Simulation summary

formula	case	method	remark	result
low-density a-InGaZnO$_4$ (ρ = 5.53 g/cm³)	Ga atom (bonded to 5 O; 3.57 Å from the defect) at interstitial H (charge +1; as a hydroxyl; nearest metals In at 2.5 Å, Zn at 2.6 Å, In at 2.6 Å, Zn at 2.7 Å and Ga at 2.9 Å)	r²SCAN	such values missed their lab check; a learned potential made the glass; includes a lasting rearrangement of the glass	⁷¹Ga quadrupolar coupling constant C_Q 8.6 MHz; quadrupolar asymmetry parameter η$_Q$ 0.53
non-crystalline In–Ga–Zn oxide with [In]:[Ga]:[Zn] = 4:2:3	Ga atom (bonded to 4 O; 3.61 Å from the defect) at interstitial H (charge -1; as H on metal; nearest metals In at 1.8 Å, In at 2.2 Å, Zn at 2.4 Å, In at 2.5 Å and In at 3.1 Å)	LAK on r2SCAN geometries	such values missed their lab check; a learned potential made the glass; usually not the lowest form at this charge	⁷¹Ga quadrupolar coupling constant C_Q 15.2 MHz